Simulation summary

compound, space group, case, method, remark, ΔHf [eV/atom]
Li2ZnSiSeSTe2, P1, -, SOGGA, -, -0.64
Ta3W2C5, #71, -, DFT (PBEsol), -, -0.34
LaGaSe2, Pmc21, -, hybrid DFT (HSE06), -, -1.58
PtGaSi, #129, -, hybrid DFT (HSE06), doubtful: it includes the strain energy of another functional's geometry, -0.64
Ga3SiCP2N, #6, -, PET-OMat-S (machine-learned potential), -, -0.16
MgRh2, #194, -, r2SCAN+rVV10, -, -0.27
Y2Pt, #62, -, WC, doubtful: it includes the strain energy of another functional's geometry, -0.93
SrIn2O4 (strontium indium oxide), #11, -, SevenNet-0 (machine-learned potential), -, -1.96
CaCu2Al2, #129, -, DFT-LDA, doubtful: it includes the strain energy of another functional's geometry, -0.27
CsRbAg6Se4, #8, -, revTPSS, doubtful: it includes the strain energy of another functional's geometry, -0.39
LaRu2Sb2, #139, -, MACE-MPA-0 (machine-learned potential), -, -0.54
Sn3SiGe4C8, #42, -, DFT (r2SCAN), -, 0.43
Mn3Co5, Pmm2, -, rev-vdW-DF2, doubtful: it includes the strain energy of another functional's geometry, -0.01
Na2LaYTe4, #10, -, DFT (r2SCAN), -, -1.63
In6GaAs7, R3m, -, hybrid DFT (HSE06), -, -0.36
ZrRhZnIn, #216, -, SevenNet-l3i5 (machine-learned potential), -, -0.49
Sc4PAsBiSb, Imma, -, DFT (PBEsol), -, -1.12
TaSeS, #8, -, rVV10, -, -0.92
Ge2BiSbTe6, #8, -, DFT (r2SCAN), doubtful: it includes the strain energy of another functional's geometry, -0.04
Zn3SiGe2P6, #5, -, optB86b-vdW, doubtful: it includes the strain energy of another functional's geometry, -0.21
Sr2Rh4ZnSn3, P-4m2, -, hybrid DFT (HSE06), -, -0.72
PbSnSe2, #129, -, rVV10, doubtful: it includes the strain energy of another functional's geometry, -0.51
Sr6S5Se, #12, -, hybrid DFT (HSE06), -, -2.32
KRbPt2F12, #166, -, DFT (r2SCAN), -, -1.90
Ba3In2P4, #12, -, SG4, doubtful: it includes the strain energy of another functional's geometry, -0.75
Y5RuIr4, P4/mmm, -, OFR2, doubtful: it includes the strain energy of another functional's geometry, -0.72
Al2SeS2, #9, -, hybrid DFT (HSE06), -, -1.11
Nb4AuAlC2, #187, -, DFT (PBEsol), -, -0.54
YPdAuZn5, #12, -, DFT (PBEsol), -, -0.39
PtInF6, #12, "nanosheet, 1 layer thick", HSE06+D3(BJ), doubtful: it includes the strain energy of another functional's geometry, -1.66
TaMn4Cr, #38, -, PET-OMat-S (machine-learned potential), -, 0.00
Sn5STe4, #166, -, PET-MAD-S 1.6 (machine-learned potential), -, -0.30